* Sn7Ge2Si7 (P2), Sb_Sn (site 4 of 5), 1 in 14: DFT-PBEsol substitution energy 0.56 eV